Formula, Case, Theory, Remark, "Shortest interfacial O-Ru bond, adsorbate O to substrate Ru [Å]"
"benzaldehyde adsorbed on Ru(0001), with a quarter layer of O in hcp hollows (2×2)", "adsorbed as the whole molecule, 0.99 per square nanometre", vdW-DF2, a bond of the surface opens, 2.13